DFT results

With a fit to the RPA's screening (on r2SCAN's bands), we obtain for cubic ZnCd3Se4 (No. 215) a screening wave vector of 1.18 Å⁻¹.
Calculations on 3R-indium(II) selenide with a fit to the RPA's screening (on r2SCAN's bands) yield a screening wave vector of 1.16 Å⁻¹.